Calculated properties

low-density a-InGaZnO₄ model with ρ = 5.53 g·cm⁻³, O atom (neighbours Ga at 1.83 Å (which has 4 O), Ga at 1.85 Å (4 O), Zn at 2.06 Å (4 O)), melt-quench model no. 8, without defects by LAK ΔSCF on r²SCAN geometries (remark: not checked against measurements; a learned potential made the glass) => core-electron binding energy shift ΔCEBE of O 1s from the O mean in the defect-free film 0.22 eV